DFT results

cubic ZrCu [Pm-3m] by r²SCAN => shear modulus 40 GPa, elastic modulus 109 GPa; vs lab value: ZrCu (amorphous): shear modulus 31.3 GPa, Young's modulus 85.3 GPa (293 K)
rhombohedral CO2 [R-3m] by r2SCAN+rVV10 => shear modulus 6 GPa, elastic modulus 16 GPa; vs lab value: CO2 (solid, Pa-3): Young's modulus 13.12 GPa (80 K)
TiOF [P21/c] by r2SCAN+rVV10 => shear modulus 57 GPa, elastic modulus 153 GPa
trigonal Sr5Ta4O15 [P-3m1] by r2SCAN+rVV10 => shear modulus 68 GPa, elastic modulus 177 GPa
Ca2AgO3 [Immm] by r²SCAN => shear modulus 47 GPa, elastic modulus 123 GPa
rhombohedral Hf2Ta2C2AsP [R3m] by r²SCAN => shear modulus 153 GPa, elastic modulus 372 GPa
rhombohedral TlScSe2 [R-3m] by r2SCAN+rVV10 => shear modulus 30 GPa, elastic modulus 75 GPa
orthorhombic CrIr2V3O12 [Imma] by r2SCAN+U => shear modulus 55 GPa, elastic modulus 140 GPa
Li2MgB4 [R-3m] by r²SCAN => shear modulus 43 GPa, elastic modulus 102 GPa
body-centered cubic Nb by r²SCAN => shear modulus 24 GPa, elastic modulus 69 GPa; vs lab value: shear modulus 38 GPa (bcc), Young's modulus 103 GPa (wire)
anatase-type TaON by r²SCAN => shear modulus 73 GPa, elastic modulus 198 GPa
monoclinic K2Se5 [C2/m] by r²SCAN => shear modulus 11 GPa, elastic modulus 30 GPa